Y2Sb (I4/mmm), (100) surface, 6.6 Å film by hybrid DFT (HSE06) => E$_{vac}$ − E$_{F}$ 3.0 eV
HfV$_{2}$Ga$_{4}$ (I4/mmm), (101) face, 16.0 Å film by vdW-DF3-opt1 => E$_{vac}$ − E$_{F}$ 4.8 eV
SrCu$_{2}$As$_{2}$, (100)-oriented film, about 11 Å thick (on the ordered crystal's own axes), with Ag for the outermost Cu by TASK => E$_{vac}$ − E$_{F}$ 3.5 eV
NiIn$_{3}$ (P4$_{2}$/mnm), (100) face, 13.5 Å film by vdW-DF-cx => E$_{vac}$ − E$_{F}$ 4.1 eV
InSn$_{2}$Te$_{4}$ (I$\bar{4}$2d), (110) face, 11.1 Å film by hybrid DFT (HSE06) (remark: doubtful) => E$_{vac}$ − E$_{F}$ 4.6 eV
B19 MoRh, (001) face, 19.1 Å film by DFT (r2SCAN) => E$_{vac}$ − E$_{F}$ 4.8 eV
NbPtGe (P2$_{1}$/m), (010) face, 7.8 Å film by DFT (PBEsol) => E$_{vac}$ − E$_{F}$ 4.6 eV
Pt7Ni4 (P-1), (100) surface, 4.5 Å film by BEEF-vdW => E$_{vac}$ − E$_{F}$ 5.6 eV
Y2CuAl3 (Cm), (010) surface, 4.4 Å film by hybrid DFT (HSE06) => E$_{vac}$ − E$_{F}$ 4.0 eV
chromium diarsenide (Cmc2$_{1}$), (010) face, 11.3 Å film by rSCAN => E$_{vac}$ − E$_{F}$ 5.0 eV
Pd$_{3}$Se$_{2}$ (Cmcm), (100) face, 7.1 Å film by hybrid DFT (HSE06) => E$_{vac}$ − E$_{F}$ 5.1 eV
LaIrAl, (010)-oriented film, about 8 Å thick (on the ordered crystal's own axes) by hybrid DFT (HSE06) => E$_{vac}$ − E$_{F}$ 3.0 eV